DFT results

PBEsol predicts that Si: silicon with 1 As and 1 B added, and 1 Si removed, in charge state +1, structure 87adea has an energy from the start of -0.45 eV.